First-principles data

1. niobium tetraiodide (space group P21/c): r2SCAN+rVV10 mean atomic volume 35.8 Å³/atom
2. YK3Cl6 (space group Fm-3m): r2SCAN+rVV10 net magnetic moment μ 0.00 μB per atom
3. VZnO3 (space group Pnma): r²SCAN maximum local magnetic moment 0.71 Bohr magnetons, spontaneous magnetization 0.20 T, energy by which FM order is favored over the best competing order 1 meV per magnetic atom
4. platinum dibismuthide (space group I4/mmm): PBE net magnetic moment μ 0.00 μB per atom